1. Mg2FeGaMo2O8 [Pmma]: r²SCAN+U average volume per atom 11 Å3/atom
2. SrCaNd$_2$Co$_4$ [P3m1, no. 156]: r2SCAN average volume per atom 26 Å3/atom
3. ReMnGe2 [P21/m]: r2SCAN average volume per atom 16 Å3/atom
4. Ni$_3$Mo$_2$N$_4$ [R-3m, no. 166]: r2SCAN average volume per atom 12 Å3/atom
5. HoTi$_2$Al [Cmmm, no. 65]: r2SCAN average volume per atom 21 Å3/atom
6. AlC [P6$_3$/mmc, no. 194]: r²SCAN+rVV10 average volume per atom 11 Å3/atom
7. KCo(CO$_3$)$_2$ [R-3, no. 148]: r²SCAN+U average volume per atom 11 Å3/atom
8. Fe$_3$CoIr$_2$ [P-3m1, no. 164]: r2SCAN average volume per atom 13 Å3/atom